First-principles data

r2SCAN with half a core hole run on amorphous In-Ga-O with In:Ga = 2:1, O atom (of a hydroxyl; neighbours In at 2.22 Å (which has 5 O), Ga at 2.22 Å (6 O), In at 2.43 Å (6 O); H at 0.971 Å; 0.97 Å from the defect) at interstitial H (charge +1; as a hydroxyl; nearest metals In at 2.6 Å, Ga at 2.6 Å, In at 2.7 Å, In at 2.8 Å and In at 3.5 Å), broadened by 1 eV, energy scale aligned to the experimental peak of ZnO (remark: not checked against measurements; a learned potential made the glass) finished: height of the only peak in the O K-edge absorption cross-section = 1.28 Mb
CCSD(T)//ωB97X-D3(BJ) run on gas-phase dissociative ionization e⁻ + GaCl3(NHMe2) → GaCl3 + HNMe2⁺ + 2 e⁻ (remark: not checked against measurements) finished: thermodynamic threshold (T = 0 K) = 9.99 eV
harmonic transition-state theory on RPBE//rev-vdW-DF2 run on bond-breaking step CH2C(C)CH* → CH2CC* + CH* on the Al/Cu-terminated (101) slab of θ-CuAl2 finished: log10 k_fwd (s⁻¹) at 200 °C = -1.5, log10 k_fwd (s⁻¹) at 300 °C = 1.1, log10 k_fwd (s⁻¹) at 400 °C = 2.9, common logarithm of the rate constant of the back reaction in s⁻¹ per site, at 300 °C and unit coverages = 6.5
HSE06 hybrid DFT run on Ga_Al defect near the Al2O3-on-Al0.25Ga0.75N(0001) interface, Al0.25Ga0.75N(0001)/a-Al2O3, Ga face, interface 1, 4.8 Å into a-Al2O3, site coordinated by 4 O (remark: one site in one model; shallow levels aren't counted) finished: thermodynamically stable charge state for all Fermi levels in the Al0.25Ga0.75N gap = 0.00 e
r2SCAN+rVV10 on rescaled rev-vdW-DF2 geometries run on Zr-doped Ti(0001) (one substitutional dopant, site 4.5 Å below the surface) (remark: the same calculation in rev-vdW-DF2 missed its lab check on pure metals; magnetic, but relaxed without spin) finished: substitution energy E_sub (Zr on the Ti site, elemental solid reference states) = 0.22 eV
r2SCAN+rVV10 run on LaAlO3 glass, reaction Al-O + H2 → Al-H + H-O of one molecule with one Al-O bond, at one 1.78 Å bond picked for a low transition state, with the attacked Al bonded to 4 O, and the leaving O to 3 Al and 1 La at angles of 91°, 92° and 175° to the bond, at the transition state (remark: a learned potential made the glass; the attacked bond doesn't fully break) finished: Bader atomic charge Q of the attacked aluminum centre = 2.47 e, net atomic charge of the leaving O from Bader analysis = -1.52 e, net Bader charge on the reacting molecule's attacking H = -0.54 e, AIM charge on the hydrogen atom being transferred = 0.40 e
PBEsol on HSE06 geometries run on alpha-Al2O3, Co_Al center, charge -2, spin 1, about C3 symmetry, nucleus: Co with 6 O at 2.04 to 2.18 Å, part of the defect and with the most spin (remark: not checked against measurements) finished: ⁵⁹Co nuclear quadrupole coupling constant = 2.71 MHz
r2SCAN meta-GGA run on amorphous Ga-Zn-O with Ga:Zn = 2:1, Ga atom (neighbours O at 1.80, 1.87 and 1.90 Å; H at 1.60 Å; nearest metal Ga at 2.83 Å; 1.6 Å from the defect) at an O vacancy holding one H (charge +1; as H on metal; the missing O was bonded to 2 Ga and 2 Zn; nearest metals Ga at 1.7 Å, Ga at 2.2 Å, Zn at 2.5 Å, Zn at 2.5 Å and Zn at 2.9 Å) (remark: such values missed their lab check; a learned potential made the glass) finished: C_Q(⁷¹Ga) = -21.1 MHz, asymmetry parameter of the nuclear quadrupole interaction = 0.77
HSE06 ΔSCF on r2SCAN geometries run on hexagonal La2O3, F_O-Zr_La complex, charge 0, on the O site with 6 La at 2.73 Å, atom: O with 1 Zr at 2.13 Å and 4 La at 2.72 to 2.77 Å, 2.1 Å from the defect (remark: such values missed their lab check) finished: O 1s XPS chemical shift vs. the equivalent site in the defect-free crystal = 0.42 eV, O 1s core-level shift with respect to the site-averaged pristine bulk value = 0.16 eV
r2SCAN+rVV10 run on lanthanum-doped rocksalt ZnO, dopant site fraction 12.5%, compensating cation-vacancy site fraction 6.25%, fully relaxed, single Zn39La6O48 SQS finished: average Bader charge of Zn = 1.31 e, average Bader charge of La = 2.08 e, average Bader charge of O = -1.32 e
r2SCAN+rVV10 with HSE06 band edges run on monoclinic As2Se3 (P21/c), Cd on As's site, on the 4e site with 3 Se neighbours at a mean 2.42 Å, in the growth that favours it most, with chemical potentials relative to the elements of -1.45 eV for Cd and -0.34 eV for As (remark: not checked against measurements) finished: defect formation energy of the +3 charge state for EF at the valence band edge = 0.51 eV, defect formation energy of the +2 charge state for EF at the valence band edge = 0.88 eV, defect formation energy of the +1 charge state for EF at the valence band edge = 0.79 eV, defect formation energy of the -1 charge state for EF at the valence band edge = 1.94 eV, E_form (EF at midgap) = 0.94 eV
HSE06 on r2SCAN geometries run on InN (P63mc) with Ge on 2.78% of the In sites (8.9×10²⁰ cm⁻³), periodic array of neutral dopants, at the undoped r2SCAN lattice, no spin-orbit coupling (remark: not checked against measurements) finished: VBM shift upon doping, with host-core alignment = -0.032 eV, remaining spectral weight at the top of the valence band = 94 %, atom-projected weight of Ge at the valence band edge EV = 0.2 %, EC(doped) − EC(undoped) with the host cores aligned = -0.142 eV, Bloch character retained by the conduction band edge = 98 %, germanium character of the conduction band edge = 1.5 %
r2SCAN meta-GGA run on amorphous In-Ga oxide (In:Ga = 3:1), In atom (bonded to 5 O; 3.58 Å from the defect) at interstitial H (charge +1; as a hydroxyl; nearest metals Ga at 2.5 Å, In at 2.5 Å, Ga at 2.7 Å, In at 2.7 Å and Ga at 3.0 Å) (remark: such values missed their lab check, which had only other elements; a learned potential made the glass; includes a lasting rearrangement of the glass) finished: ¹¹⁵In nuclear quadrupole coupling constant (C_Q) = 276 MHz, asymmetry parameter of the nuclear quadrupole interaction = 0.47
HSE06-D3(BJ)//r2SCAN+rVV10 with a ωB97M-V cluster correction run on OH-terminated α-cristobalite SiO2(101) with 4.9 OH nm⁻² as single silanols, reaction O-InMe2* + MeOH → O-InMe(OMe)* + CH4 (co-reactant's ligand exchange; following O-H* + InMe3 → O-InMe2* + CH4; the grafted In is bonded to one O and one OH of the surface), calculated in a cell of 1.63 square nanometers (remark: not checked against measurements) finished: adsorption energy E_ads of the reactant (negative = exothermic) = -0.85 eV, E(separated products) − E(separated reactants) = -0.90 eV, E(adsorbed products before desorption) − E(separated reactants) = -1.02 eV, E_des of the gas-phase product = 0.12 eV
HSE06 hybrid DFT run on O vacancy with 2 N in place of 2 O beside it near the interface of Al2O3 on Si(001), a-Al2O3, 0.2 Å from interface 1 = upper Si(001) surface in contact with Al2O3 (remark: one site in one model; its rebonding leaves an atom further out short of a bond) finished: total spin magnetic moment (q = +1) = 1 Bohr magnetons, largest local magnetic moment by Hirshfeld analysis, on Si, charge state +1 = 0.50 Bohr magnetons
G0W0@ωB97X-D3(BJ)//ωB97X-D3(BJ) run on gaseous MoO2(OiPr), name: isopropoxodioxomolybdenum (remark: not checked against measurements) finished: ionisation energy of occupied level 13, counted from the highest, degenerate levels grouped = 15.6 eV, ionisation energy of occupied level 14, counted from the highest, degenerate levels grouped = 16.3 eV, ionisation energy of occupied level 15, counted from the highest, degenerate levels grouped = 17.1 eV, ionisation energy of occupied level 16, counted from the highest, degenerate levels grouped = 20.1 eV, ionisation energy of occupied level 17, counted from the highest, degenerate levels grouped = 23.1 eV, ionisation energy of occupied level 18, counted from the highest, degenerate levels grouped = 25.1 eV